Calculated properties

aqueous-phase Si–N bond scission by F⁻/NH<sub>4</sub>⁺ in the SiN_x model cluster Si(NHSiH<sub>3</sub>)(NH<sub>2</sub>)<sub>2</sub>-NH<sub>2</sub>, with 3 extra water molecules treated explicitly, 1 mol L⁻¹ preassembled etchant, via an associative pathway by ωB97M-V/C-PCM//B3LYP-D4 (remark: this method missed its lab check; the change with temperature is unreliable; ωB97M-V's Si-N barriers are far below those from measured etch rates) → log10 k (Eyring, per bond, k in s⁻¹, 80 °C, 1 M preassociated etchant) 5.0
scission of the Si-N bond of Si(OH)<sub>3</sub>-NHSiH<sub>3</sub> (a Si3N4 model cluster) by OH⁻ in aqueous solution, 4 additional explicit water molecules, 1 M etchant, associative mechanism by LC-ωPBE-D3(BJ)/SMD//B3LYP-D4 (remark: this method missed its lab check; the change with temperature is unreliable; ωB97M-V's Si-N barriers are far below those from measured etch rates) → log10 k (Eyring, per bond, k in s⁻¹, 80 °C, 1 M etchant) 3.4
aqueous-phase hydrolytic cleavage of the Si–H bond of Si(OH)<sub>3</sub>-H with H<sub>3</sub>O⁺ as the acid, 3 additional explicit water molecules, 1 M etchant, associative mechanism by DLPNO-CCSD(T)/CBS//B3LYP-D4 plus ωB97M-V/SMD solvation (remark: this method missed its lab check; the change with temperature is unreliable; probably too high, as the hydronium must stay beside the bond) → log10 k (Eyring, per bond, k in s⁻¹, 80 °C, 1 M etchant) -7.6, log10 k (Eyring, per bond, k in s⁻¹, 160 °C, 1 M etchant) -5.5
OH⁻ attack on a SiF<sub>3</sub>-NHCH<sub>3</sub> cluster representing SiCN with Si–N bond rupture in aqueous medium, 3 additional explicit water molecules, 1 M etchant, associative mechanism by LC-ωPBE-D3(BJ)/SMD//B3LYP-D4 (remark: this method missed its lab check; the change with temperature is unreliable; ωB97M-V's Si-N barriers are far below those from measured etch rates) → log10 k (Eyring, per bond, k in s⁻¹, 80 °C, 1 M etchant) 4.6
reaction of aqueous HF<sub>2</sub>⁻ with Si(SiH<sub>3</sub>)<sub>3</sub>-Cl (a cluster model of Si after halogen etching) that breaks the Si-Cl bond, 3 additional explicit water molecules, 1 M etchant, associative mechanism by PBE0-D3(BJ)/SMD//B3LYP-D4 (remark: this method missed its lab check; the change with temperature is unreliable) → log10 k (Eyring, per bond, k in s⁻¹, 80 °C, 1 M etchant) 6.7
aqueous cleavage of the Si-H bond of Si-H on the dimer of a nine-atom cage cut from Si(100) and capped with H (a cluster model of silicon) by HF2⁻ with NH4⁺, with 3 extra water molecules treated explicitly, 1 mol L⁻¹ preassembled etchant, via an associative pathway by r2SCAN-D4/SMD//B3LYP-D4 (remark: this method missed its lab check; the change with temperature is unreliable) → log10 k (Eyring, per bond, k in s⁻¹, 80 °C, 1 M preassociated etchant) -4.1
oxidation by aqueous H<sub>2</sub>SO<sub>5</sub> of the Si-Si bond at a (100)-like SiH<sub>2</sub>-Si edge site of the H-terminated Si10 cage model of silicon, 1 mol dm⁻³ preassociated etchant, 3 further water molecules treated explicitly, oxidation in one elementary step by ωB97M-V/C-PCM//B3LYP-D4 (remark: this method missed its lab check; the change with temperature is unreliable; another saddle is lower in this method) → log10 k (Eyring, per bond, k in s⁻¹, 80 °C, 1 M preassociated etchant) -13.1, log10 k (Eyring, per bond, k in s⁻¹, 130 °C, 1 M preassociated etchant) -11.1
wet-etch step in which aqueous F⁻ breaks the Si-Ge bond of the SiGe cluster model Si(SiH<sub>3</sub>)<sub>2</sub>(OH)-GeH<sub>3</sub>, 3 additional explicit water molecules, 1 M etchant, associative mechanism by ωB97M-V/C-PCM//B3LYP-D4 (remark: this method missed its lab check; the change with temperature is unreliable; a lower path may exist; ωB97M-V's barriers for Ge and SiGe are far above those from measured etch rates) → log10 k (Eyring, per bond, k in s⁻¹, 80 °C, 1 M etchant) 5.6